compound & system & method & remark & result \\
\hline
reaction Rh(cod)(Cp)* → Rh(cyclo[CH2CH2CHCHCH2CHCHCH])(Cp)* + H* on Rh(211) precovered with 7.9 NH per nm² & 1.78 nm² cell, cod: 1,5-cyclooctadiene & rev-vdW-DF2 & this method missed its lab check on clean surfaces' barriers; any barrier to entering the layer is left out & E$_{TS}$ − E(gas-phase reactant) 0.23 eV \\
reaction Ru(PhEt)(chd)* → Ru(cyclo[CH2CHCHCHCHCH])(PhEt)* + H* on Ru(10-15) precovered with 11.8 H per nm² & 1.69 nm² cell, PhEt: ethylbenzene, chd: 1,3-cyclohexadiene & RPBE//rev-vdW-DF2 & the barrier may be too low, as DFT didn't follow the whole path; any barrier to entering the layer is left out & E$_{TS}$ − E(gas-phase reactant) 0.23 eV \\
dissociation of adsorbed MoO$_{2}$Cl$_{2}$ into adsorbed MoOCl$_{2}$ and O on B-precovered Mo(321) (16.2 B atoms per nm²) & 1.11 nm² of surface per periodic cell & r²SCAN+rVV10//rev-vdW-DF2 & the same calculation in rev-vdW-DF2 missed its lab check on clean surfaces' barriers; the search may have missed a lower arrangement of the layer & E$_{TS}$ − E(gas-phase reactant) -2.39 eV; difference in gas-referenced transition-state energy between the covered and clean surfaces (covered − clean) 4.18 eV \\